Calculated properties

Task: estimate the r²SCAN result for monoclinic Ta$_{2}$Pt$_{4}$Ni$_{3}$ (space group No. 12).
Answer: energy of formation -0.57 eV/atom

Q: What does HSE give for neutral Sc on the vanadium site in cubic ScVF$_{6}$ (space group No. 225) (32-site supercell)?
A: The net spin moment of the cell is 6 μB and the largest spin moment on one atom is 1.867 μB.

Q: What does HSE give for a neutral interstitial N atom in cubic Ag$_{7}$Cu (space group No. 225) (32-atom cell, chemical potentials of the pure elements) (remark: doubtful: it includes the strain energy of another functional's geometry)?
A: The defect formation energy is 3.71 eV.

Task: estimate the HSE06+D3 result for a 2D sheet of monoclinic In$_{5}$GaSe$_{3}$S$_{3}$ (space group No. 8) (layer count 2).
Answer: calculated smallest direct gap 2.097 eV

Q: What does HSE give for a (110) thin film of MgZrZn$_{2}$ (~9 Å thick, outermost Mg replaced by In)?
A: The density of states within about 0.2 eV of the Fermi level is 0.466 states/eV per atom.

Q: What does MS2 give for tetragonal NbWMo$_{2}$Si$_{8}$ (space group No. 139)?
A: The density of states within about 0.4 eV of the Fermi level is 0.227 states/eV per atom.

Q: What does r²SCAN give for rhombohedral FePt$_{2}$Au (11-20) (space group No. 166) (5.5 Å thick film)?
A: The work function is 4.90 eV.

Task: estimate the rVV10 result for a 2D sheet of orthorhombic BiSbSe$_{3}$ (space group No. 31) (layer count 3).
Answer: cleavage energy 0.53 J/m2

Task: estimate the GGA-PBEsol result for 2H-AgAlO$_{2}$ (10-10) (5.0 Å thick film).
Answer: surface energy 0.94 J/m2

Q: What does HSE06+D3(BJ) give for a neutral Br vacancy (site 2 of 2) in monoclinic TiBr$_{2}$ (space group No. 12) (36-site supercell) (remark: doubtful: the cells may be in different spin or electronic states, so their differences needn't come from the stated change)?
A: The calculated widest gap near the Fermi level is 0.920 eV.

Task: estimate the GGA-PBEsol result for an Y dopant on an Ag site in L1₂-ordered Pt$_{3}$Ag (25% Y substitution).
Answer: density of states within about 0.4 eV of the Fermi level 0.857 states/eV per atom

Q: What does optB88-vdW give for a neutral In-on-Al antisite in In2AlPAs2 (space group P-3m1) (24-atom cell)?
A: The density of states within about 0.4 eV of the Fermi level is 0.453 states/eV per atom.